Calculated properties

| Crystal | Symmetry | System | Method | Result |
|---|---|---|---|---|
| sodium manganese tin selenide (Na2MnSnSe4) | I-4 | neutral missing Na atom (site 1 of 2), 32-atom cell, from the pure elements | MACE-MPA-0 (machine-learned potential) | energy of formation 2.02 eV |
| Cs2PuO2Cl4 | C2/m | N substituting for O, 25% N | HSE06 | calculated electronic gap between occupied and empty levels 2.408 eV; total magnetization of the cell 3 Bohr magnetons; maximum local spin moment 2.258 Bohr magnetons |
| Pd2Ni2GeTi | P4mm | - | HSE06 | calculated bandgap 0.00 eV |
| Sr2B2S5 | P1 | Ag substituting for Sr (8-fold site), 1 in 8 | MACE-MPA-0 (machine-learned potential) | substitution energy 4.50 eV |